{"compound": "AgTlTe", "space_group": "P-6m2, #187", "method": "GGA-PBEsol", "G_H [GPa]": 11.86, "E_Hill [GPa]": 32.08, "total energy with respect to the Pnma structure [meV per atom]": 41.36, "VRH Poisson's ratio": 0.353, "polycrystalline longitudinal sound velocity [km/s]": 2.489, "transverse sound velocity v_t of the polycrystalline aggregate [km/s]": 1.187}
{"compound": "PtNi2Cu3", "space_group": "P-6m2, #187", "method": "EAM (force field)", "G_H [GPa]": 50.72, "E_Hill [GPa]": 135.8, "elastic stiffness c11 [GPa]": 232.4, "elastic stiffness c12 [GPa]": 132.5, "elastic stiffness c13 [GPa]": 76.74, "elastic stiffness c33 [GPa]": 229.2}